First-principles data

formula, space group, case, method, remark, result
Y4Fe4B3C, I4mm, -, HSE06, -, ΔHf -0.13 eV atom⁻¹
CsZn4BiAs2, P4/mmm, at 0.5 GPa, PBEsol, -, lowest optical-branch frequency at the BZ center (negative for an imaginary mode) -37.96 cm^-1
Pb2SrHf2O7, I4/mmm, -, r²SCAN, -, ΔHf -2.80 eV atom⁻¹
LaSc3Se4O4, C2, -, MACE-MPA-0 (machine-learned potential), -, cell volume per atom 17.0 Å³/atom
K2MgH3F, Immm, at 4.5 GPa, HSE06, -, theoretical band-gap energy 4.93 eV
CGe3, P-4m2, -, OFR2, -, N(E) within ~0.2 eV of EF 0.075 states/eV per atom
ordered Ga0.6In0.4Bi, I-4m2, +0.8% biaxial strain in the (100) plane, optB88-vdW, -, theoretical band-gap energy 0.00 eV
Ca6ZrSe8, Fm-3m, -1.2% biaxial strain in the (111) plane, PBEsol, -, total (electronic + ionic) dielectric constant 13.6
Nb2VRh, P4/mmm, "+4.5% biaxial strain in the (001) plane, other dimensions held", HSE06, without LO-TO splitting, ω_max(Γ) 262 cm^-1
Ta2WNbC4, Cmmm, -, PBEsol, -, cell volume per atom 10.8 Å³/atom
HfTi2S6, P-31m, -1% biaxial strain in the (0001) plane, HLE16, -, theoretical band-gap energy 0.43 eV
LaVO4, I41/a, -, MS1, -, theoretical minimum direct energy gap 3.497 eV
NaIBr2, P63/mmc, -, r²SCAN, -, total (electronic + ionic) dielectric constant 7.9
RbTlCuAuI4, C2, -, GW (G₀W₀@r2SCAN), -, theoretical band-gap energy 3.82 eV
ordered Ge3.5Si1.5C2, R3m, -, GAM, -, N(E) within ~0.4 eV of EF 0.125 states/eV per atom
Zr3C2S, P63/mmc, -, r²SCAN, -, unit-cell edge length a 3.410 Å; c-axis length 17.56 Å; crystal density 6.194 g cm⁻³; mean nearest-neighbor separation 2.369 Å
Mg4HgSTe4, R3m, -, PBEsol, -, hole effective mass mh* harmonically averaged over directions 0.220 m₀
Ruddlesden-Popper Ba2ZrO4, -, +2% uniaxial strain along [100], vdW-DF, -, E_strain 3.578 meV/atom; longitudinal stress in uniaxial tension (+) or compression (−) 3.120 GPa
Sc3CoAl3Ge2, P-62m, -, r²SCAN, -, cell volume per atom 16.8 Å³/atom
CsK2InCl6, R-3, -, Hartree-Fock, -, Debye temperature ΘD from the average sound velocity 158.1 K
Ti2MoCu, P4/mmm, -, r2SCAN+SOC, -, theoretical band-gap energy 0.00 eV
Ca2FeO2F2, I4/mmm, -, PBEsol, -, net magnetization 0.38 μB per atom
WMo2O8, P-3m1, -3% biaxial strain in the (0001) plane, r2SCAN+rVV10, -, unit-cell edge length a 5.467 Å; c-axis length 6.351 Å; crystal density 5.087 g cm⁻³; mean nearest-neighbor separation 1.783 Å; minimum distance from O to its nearest neighbors 1.722 Å; distance from oxygen to the furthest atom in its first coordination sphere 1.911 Å
TaWV2S8, Pmm2, -, r²SCAN, -, net magnetization 0.21 μB per atom
In2AlGaP3As, Cm, +0.5% biaxial strain in the (010) plane, MACE-MPA-0+D3(BJ) (machine-learned potential), -, cell volume per atom 23.7 Å³/atom
NiPtGeO6, Cm, -, HSE06, doubtful: it includes the strain energy of another functional's geometry, alloy formation enthalpy from the C2/m parent compounds Ni2GeO6 and Pt2GeO6 15.37 meV/atom
NbRu5, P-62m, -, r²SCAN, -, cell volume per atom 14.2 Å³/atom
CdPt5P, P4/mmm, -, PET-OMat-S (machine-learned potential), -, ΔHf -0.35 eV atom⁻¹
Y3PdAl3Ge2, P-62m, -, WC, -, N(E) within ~0.2 eV of EF 0.455 states/eV per atom
Al6PAs2Sb3, P3m1, -, PBEsol, -, Hill shear modulus 32.39 GPa; Hill-averaged Young's modulus 82.85 GPa; elastic constant C11 109.2 GPa; elastic constant C12 42.18 GPa; elastic constant C13 32.29 GPa
VAu, P4/nmm, at 8 GPa, r²SCAN, -, lowest optical-branch frequency at the BZ center (negative for an imaginary mode) 114.4 cm^-1
B2 cobalt monosilicide, -, "-2.25% biaxial strain in the (001) plane, other dimensions held", HSE06, -, N(E) within ~0.2 eV of EF 0.085 states/eV per atom; spin polarization ratio near the Fermi energy 51.65 %; maximum local spin moment 1.063 μ_B; E_strain 17.44 meV/atom; avg. in-plane stress (+ = tension) -12.58 GPa